[r²SCAN] Sc2Sn3O9 (space group P63/mcm): static k value = 12
[r²SCAN] Sc₈CN₃ (space group No. 166), (011̄5) face: surface energy σ = 1.5 J/m2
[r²SCAN] HfZrAs (space group No. 58), H interstitial: binding energy Eb of one inserted H atom = 0.72 eV, relaxation volume of one H interstitial = 0.9 Å^3, change in total cell magnetisation on addition of one hydrogen atom = 0.00 Bohr magnetons
[r²SCAN+rVV10] LiNdBi (space group No. 62): atomic volume = 25 Å3/atom